[r²SCAN+rVV10] Pm-3m RbGeI3(110) on F-43m AlAs(110): separation work = 0.30 J m-2, shortest distance across the interface = 2.85 Å, interface dipole Δ = -0.91 eV
[r²SCAN+rVV10] cubic SiC2N4(100) with a cubic PbTe(100) overlayer: separation work = 0.33 J m-2, shortest distance across the interface = 2.34 Å, interface dipole Δ = -2.08 eV
[r²SCAN+rVV10] Fm-3m Fe3Si(111) on P63/mmc InSe(0001) (remark: this method failed a lab check: work of separation): separation work = 1.88 J m-2
[r²SCAN+rVV10] tetragonal TiGa3(112) with a rhombohedral NiS(11-20) overlayer: separation work = 2.19 J m-2, shortest distance across the interface = 2.30 Å, contact potential difference = 1.47 eV
[r²SCAN+rVV10] cubic TiIr3(111) with an orthorhombic Mo2C(010) overlayer: separation work = 5.00 J m-2, shortest distance across the interface = 2.04 Å, contact potential difference = -0.66 eV
[r²SCAN+rVV10] I-42d CuAlTe2(110) on Fd-3m Mg2GeO4(110): separation work = 1.37 J m-2, shortest distance across the interface = 1.73 Å, interface dipole Δ = -0.07 eV
[r²SCAN+rVV10] 6H SiC(0001)B with a cubic Fe(110) overlayer (remark: this method failed a lab check: work of separation): separation work = 4.22 J m-2
[r²SCAN+rVV10] cubic Ra(100) with a cubic Cu(100) overlayer: separation work = 1.25 J m-2, shortest distance across the interface = 2.97 Å, contact potential difference = 2.18 eV
[r²SCAN+rVV10] cubic MgCu2(100) with an orthorhombic WP2(010) overlayer: separation work = 2.32 J m-2, shortest distance across the interface = 2.42 Å, contact potential difference = 0.75 eV
[r²SCAN+rVV10] Fd-3m SrPd2(100) on Fm-3m MnS(100) (remark: this method failed a lab check: work of separation): separation work = 1.36 J m-2
[r²SCAN+rVV10] TiAl(101) on SrHfO3(001) (orthorhombic perovskite structure) (remark: this method failed a lab check: a work of adhesion's change between two substrates): ideal work of separation (W_sep) = 1.80 J m-2, metal–substrate work of adhesion Wa (not exceeding 2σ_metal) = 1.80 J m-2, wetting angle = 97 deg
[r²SCAN+rVV10] cubic NiAl(111) with a monoclinic Ir4Si5(001) overlayer: separation work = 3.78 J m-2, shortest distance across the interface = 2.16 Å, contact potential difference = 0.25 eV